Compound	Symmetry	Case	Theory	Remark	Result
Ge–O bond cleavage in Ge(OGeH$_3$)$_2$(OH)-OGeH$_3$ (a cluster model of GeO$_2$) by HF in aqueous solution	-	3 additional explicit water molecules, 1 M etchant, associative mechanism	ωB97M-V/SMD//B3LYP-D4	this method missed its lab check	Gibbs energy barrier at 25 °C (largest rise from the reactants or any minimum reached first) 45.7 kJ/mol; log10 of the Eyring rate per bond in s⁻¹ (25 °C, 1 mol/L of etchant) 4.8; log10 of the second-order Eyring rate constant per bond in L mol⁻¹ s⁻¹ (25 °C, dilute limit) 4.8
diamond (C)	-	substitutional S atom next to a substitutional S atom, charge +1, C2h symmetry, atom: one of the defect's two S, with 3 C and 1 S as neighbours	DFT (r2SCAN)	-	single-atom (Einstein) wavenumber (stiffest axis, with all other atoms held) 864 cm-1; single-atom (Einstein) wavenumber (middle axis, with all other atoms held) 541 cm-1; single-atom (Einstein) wavenumber (softest axis, with all other atoms held) 528 cm-1
am-HfO$_2$ with a surface OH concentration of 6.7 per nm²	-	surface O atom (bonded to H and Hf, and to In of the adsorbate; 2.1 Å below the adsorbate-free surface's top heavy atom; one of 2 alike) beside intact adsorbed InCl3, adsorbed at an areal density of 0.84/nm²	r²SCAN+rVV10	one small patch, and a learned potential made the glass	bond length O-H 0.97 Å; bond length O-Hf 2.21 Å; bond length O-In (to the adsorbate) 2.11 Å
CuAu-type InGaAs$_2$	-	C at the As position next to C at the As position, ordered alloy, lowest-energy configuration for each charge state	hybrid DFT (HSE06)	the pair may not be bound; not checked against measurements	lowest principal value of the elastic dipole (positive if it expands the crystal) (charge -2, Fermi level at the valence band top) -26.2 eV; middle principal value of the elastic dipole (positive if it expands the crystal) (charge -2, Fermi level at the valence band top) -24.1 eV; highest principal value of the elastic dipole (positive if it expands the crystal) (charge -2, Fermi level at the valence band top) -19.3 eV
amorphous In-Ga-Zn oxide (In:Ga:Zn = 3:2:1)	-	O atom (bonded to 1 In and 3 Zn; to 1 In and 2 Zn without the defect; 3.93 Å from the defect) at interstitial H (charge -1; as H on metal; nearest metals In at 1.8 Å, Ga at 2.0 Å, Zn at 2.0 Å, Ga at 2.8 Å and Ga at 3.1 Å)	HSE06 on r²SCAN geometries	such values missed their lab check; a learned potential made the glass; usually not the lowest form at this charge	quadrupole coupling C_Q of ¹⁷O 2.43 MHz
α-cristobalite SiO$_2$(101) with a single-silanol surface concentration of 4.9 × 10¹⁴ cm⁻²	-	reaction La-O-H* + InMe3 → La-O-InMe2* + CH4 (next cycle's ligand exchange; following O-H* + LaCp3 → O-La(C5H5)2* + CpH and then O-La(C5H5)2* + H2O → O-La(C5H5)(OH)* + CpH and then O-La(C5H5)(OH)* + H2O → O-La(OH)2* + CpH; the grafted La is bonded to two O and two OH of the surface), 1.63 nm² supercell	r²SCAN+rVV10	the reference surface relaxed to a lower form; the starting fragment isn't quite the equation's	H-C distance at the transition state (a bond that the reaction forms) 1.50 Å; In-O distance at the transition state (a bond that the reaction forms) 2.45 Å; O-H distance at the transition state (a bond that the reaction breaks) 1.16 Å; In-C distance at the transition state (a bond that the reaction breaks) 2.42 Å; lower bound on the transition state's imaginary frequency 828 cm-1
a single W adatom at a close-packed step of Pd(100)	-	-	r²SCAN+rVV10	this method missed its lab check on barriers; the adatom is metastable, as it's lower once it enters or rearranges the surface; the slab's magnetism may be an artefact	hopping barrier along the step's foot 1.188 eV
amorphous InGaZnO4 (cooled at 270 K/ps)	-	O atom (neighbours Ga at 1.86 Å (which has 4 O), Zn at 1.96 Å (5 O), In at 2.22 Å (6 O), In at 2.30 Å (5 O); 1.55 Å from the defect) at an O vacancy (charge +2; the missing O was bonded to 3 In and 1 Zn; nearest metals In at 1.8 Å, Zn at 2.2 Å, In at 2.4 Å, In at 2.6 Å and Zn at 3.3 Å), 1 eV broadening, energy scale calibrated to ZnO's measured peak	LAK with a full core hole on r²SCAN geometries	such values missed their lab check; a learned potential made the glass; includes a lasting rearrangement of the glass	onset of the O K-edge absorption (where the cross-section reaches 0.25 Mb) 532.15 eV; centroid of the O K-edge absorption (over 528 to 548 eV) 538.55 eV; peak energy of the O K-edge absorption (1st of 2 peaks) 534.1 eV; peak energy of the O K-edge absorption (2nd of 2 peaks) 543.4 eV
TaSi$_2$	P6$_2$22	N diffusing interstitially, N surrounded by 3 Si and 1 Ta at the rate-determining saddle point for three-dimensional diffusion	DFT (r2SCAN)	-	shortest N-Si distance 1.74 Å; shortest N-Ta distance 2.01 Å; distance of N from the nearest ideal Si site 1.32 Å; length of N's hop 1.85 Å
orthorhombic Ta$_3$N$_5$	-	Sr at the Ta position, at the 4c position, 6 × N at ⟨d⟩ = 2.08 Å	DD-RSH-CAM	this charge state isn't settled	distance from the Sr atom to its nearest neighbour, N (charge +1) 2.42 Å; displacement of the Sr atom from the lattice site (charge +1) 0.46 Å; distance from the Sr atom to its nearest neighbour, N (charge 0) 2.37 Å; displacement of the Sr atom from the lattice site (charge 0) 0.39 Å; distance from the Sr atom to its nearest neighbour, N (charge -3) 2.24 Å; displacement of the Sr atom from the lattice site (charge -3) 0.06 Å
ZnO	-	Ag at the Zn position next to a Zn vacancy defect, charge -2, spin 1/2, about Cs symmetry, nucleus: Ag with 4 O at 1.97 to 2.39 Å, part of the defect and with the most spin	PBEsol on HSE06 geometries	-	net spin on the atom (in its Voronoi cell) 0.338 electrons
an extra Y atom in fluorosilicate glass (SiOF) with 7% F	-	charge +1, mean over cells	HSE06 on r²SCAN geometries	not checked against measurements; the glass is a bond-switching model; charge or spin leaves the guest in some cells; a lower path may be missing; an electronic state is unsure	barrier to migrate 10 Å from its lowest site 2.95 eV
aqueous-phase oxidation of Si(OH)$_3$-H at the Si-H bond by the ClO⁻ anion	-	reactants plus 3 explicit H2O, etchant conc. 1 M, multistep oxidative route	r²SCAN-D4/SMD//B3LYP-D4	this method missed its lab check	Gibbs energy of the reactant complex relative to the separated reactants (25 °C) -1.2 kJ/mol; Gibbs energy of the first transition state relative to the separated reactants (Si-O forms, 25 °C) 29.6 kJ/mol; Gibbs energy of the intermediate relative to the separated reactants (adduct, 25 °C) 24.4 kJ/mol; Gibbs energy of the second transition state relative to the separated reactants (H-O forms, Si-H breaks and O-Cl breaks, 25 °C) 28.8 kJ/mol; Gibbs energy of the product complex relative to the separated reactants (25 °C) -426.0 kJ/mol
GaAs	-	Ir at the Ga position, total magnetic moment 1 μB for q = +1 and 2 μB for q = 0	DFT (r2SCAN)	the spin is unsure; such values missed their lab check	relaxation energy (charge +1, from the geometry of charge 0) 0.11 eV; Huang Rhys factor (charge +1, from the geometry of charge 0) 8.1; effective phonon energy (charge +1, along the +1/0 configuration coordinate) 13 meV; relaxation energy (charge 0, from the geometry of charge +1) 0.12 eV; Huang Rhys factor (charge 0, from the geometry of charge +1) 8.2; effective phonon energy (charge 0, along the +1/0 configuration coordinate) 13 meV
Ta	P4$_2$/mnm	He diffusing interstitially, highest saddle point along the three-dimensional migration path, He with 3 Ta in its first coordination shell	DFT (r2SCAN)	-	Bader charge of He -0.21 e; Bader volume of He 4.0 Å³
wurtzite GaN	P63mc	Ru on Ga's site, charge 0, spin 1/2, about Cs symmetry, nucleus: Ga with 4 N at 1.95 to 1.96 Å, 3.24 Å from the atom with the most spin, mean of 2 alike	r²SCAN on HSE06 geometries	-	quadrupole coupling eQVzz/h of ⁶⁹Ga 4.57 MHz; net spin on the atom (in its Voronoi cell) 0.005 electrons